crystal; symmetry; case; theory; remark; result
cubic Cu (copper); Fm-3m, cubic; cleavage fracture on a (111) plane decorated with Sn_Cu substitutional defects, Sn areal density 9.04 nm⁻², i.e. 1 per 2 in-plane primitive cells, uncharged cell, interlayer spacing 2.06 Å at the cut; r2SCAN; the guests by themselves already part the crystal; traction at a rigid opening displacement of 2.2 Å 1.95 GPa
cubic CoSi2 (cobalt disilicide); Fm-3m, cubic; (111) cleavage through a layer of interstitial B, fluorite (C1) structure, 2.05 B atoms/nm², i.e. 1 per 4 primitive cells of the cleavage plane, no net charge in the cell, fracture between atomic planes separated by 1.53 Å, both surfaces terminated by Si; r2SCAN; -; "traction at a rigid opening displacement of 0.25 Å 24.0 GPa; traction at a rigid opening displacement of 0.45 Å 27.5 GPa; traction at a rigid opening displacement of 0.65 Å 25.3 GPa; traction at a rigid opening displacement of 0.9 Å 19.8 GPa; traction at a rigid opening displacement of 1.4 Å 8.07 GPa; traction at a rigid opening displacement of 2.2 Å 2.35 GPa"
hexagonal Ru (ruthenium); P63/mmc, hexagonal; cleavage fracture on a (0001) plane decorated with Y_Ru substitutional defects, Y areal density 3.95 nm⁻², i.e. 1 per 4 in-plane primitive cells, uncharged cell, interlayer spacing 2.13 Å at the cut; r2SCAN; -; "traction at a rigid opening displacement of 0.25 Å 24.9 GPa; traction at a rigid opening displacement of 0.45 Å 31.4 GPa; traction at a rigid opening displacement of 0.59 Å 32.3 GPa; traction at a rigid opening displacement of 0.65 Å 32.1 GPa; traction at a rigid opening displacement of 0.9 Å 29.2 GPa; traction at a rigid opening displacement of 1.4 Å 19.3 GPa"
cubic TiN (titanium nitride); Fm-3m, cubic; (100) cleavage through a layer of interstitial C, C sheet, 2.79 per nm² or 1 per 4 primitive cells of the plane, charge-balanced cell, separation between atomic planes 2.12 Å apart, outermost atoms Ti and N on either side; r2SCAN; -; traction at a rigid opening displacement of 2.2 Å 2.19 GPa